[PBEsol on r2SCAN geometries] IrO2 in P42/mnm, dissolved In, rich limits set by the pure elements or spontaneous vacancies, ignoring other compounds (remark: the same calculation in r2SCAN missed its lab check): equilibrium activation energy of diffusion by Ir vacancies, from its most stable site (Ir-rich) = 7.58 eV, equilibrium activation energy of diffusion by Ir vacancies, from its most stable site (O-rich) = 4.93 eV